Simulation summary

C10H6Br2 (space group Pnma) by r2SCAN+rVV10 → formation energy per atom 0.12 eV atom⁻¹